Relaxed structures from a DFT study of the aqueous cleavage of the Si-Ge bond of Si(GeH3)(OH)2-GeH3 (a cluster model of SiGe) by water; 2 further explicit waters

They can include metastable forms and fragments. Learned potentials proposed many of the starting structures.

The reactants' complex (2 Ge, 14 H, 5 O and 1 Si atoms, singlet), relaxed in B3LYP-D4 in a continuum of water:
22
pbc="F F F"
O -0.082 0.823 1.804
Si 0.155 -0.705 1.221
O -1.254 -1.424 0.746
Ge 0.974 -2.021 3.04
Ge 1.703 -0.63 -0.62
O -2.487 -0.517 -1.461
O -0.075 2.82 0.018
O -1.049 1.695 -2.316
H -0.082 1.577 1.152
H 0.833 3.108 -0.163
H -0.008 -2.018 4.233
H 2.329 -1.48 3.547
H 1.19 -3.489 2.613
H 2.819 0.413 -0.383
H 1.024 -0.284 -1.964
H 2.394 -2.001 -0.808
H -2.471 -1.167 -2.18
H -1.699 -1.1 -0.085
H -1.997 0.263 -1.811
H -0.405 2.463 -0.84
H -1.517 2.305 -2.908
H -0.294 1.37 -2.835

The products' complex (2 Ge, 14 H, 5 O and 1 Si atoms, singlet), relaxed in B3LYP-D4 in a continuum of water:
22
pbc="F F F"
O -1.47 -2.38 -0.4
Si -1.261 -0.744 -0.435
O -0.159 -0.395 -1.597
Ge -3.4 0.178 -0.933
Ge 2.589 -1.677 0.959
O 0.999 1.83 1.33
O 1.103 1.974 -1.434
O -0.741 -0.261 1.047
H -0.694 -2.925 -0.191
H 0.292 0.493 -1.587
H -4.445 -0.169 0.15
H -3.944 -0.326 -2.288
H -3.309 1.717 -1.014
H 3.967 -2.361 1.044
H 1.562 -2.678 0.402
H 2.16 -1.226 2.365
H 1.825 1.541 1.75
H 0.691 2.584 1.858
H 0.567 2.718 -1.748
H 1.114 2.058 -0.453
H -0.129 0.507 1.148
H 2.682 -0.458 0.029

An intermediate (2 Ge, 14 H, 5 O and 1 Si atoms, singlet), relaxed in B3LYP-D4 in a continuum of water:
22
pbc="F F F"
O 0.175 -0.568 -1.901
Si 0.298 -0.503 -0.225
O -1.061 -0.898 0.688
Ge 2.062 0.788 0.788
Ge 1.481 -2.691 0.051
O -1.268 2.503 1.78
O -2.887 1.073 -1.969
O -0.641 1.25 -0.511
H 0.499 -1.388 -2.3
H -1.055 -1.789 1.066
H 1.672 2.172 1.365
H 3.184 1.041 -0.251
H 2.719 -0.011 1.94
H 1.492 -3.22 1.518
H 2.99 -2.637 -0.335
H 0.928 -3.894 -0.777
H -1.822 1.95 2.354
H -0.422 2.575 2.251
H -2.701 1.171 -2.917
H -3.271 0.185 -1.888
H -1.47 1.18 -1.063
H -0.901 1.71 0.334

An intermediate (2 Ge, 14 H, 5 O and 1 Si atoms, singlet), relaxed in B3LYP-D4 in a continuum of water:
22
pbc="F F F"
O -1.046 0.42 2.154
Si -0.43 1.056 0.773
O -1.461 1.173 -0.473
Ge 0.544 3.153 1.307
Ge -2.488 -1.648 -1.792
O 1.029 -0.974 -1.997
O 0.764 -0.052 0.258
O 2.412 -1.044 1.891
H -1.468 -0.455 2.145
H -1.867 0.331 -0.875
H 1.604 2.969 2.408
H 1.216 3.74 0.054
H -0.536 4.129 1.806
H -2.818 -2.984 -0.985
H -1.212 -2.288 -2.544
H -3.484 -1.948 -3.001
H 0.181 -1.416 -2.242
H 1.158 -0.274 -2.659
H 1.45 -0.475 0.913
H 0.874 -0.434 -0.757
H 2.252 -1.99 2.042
H 3.328 -0.988 1.573
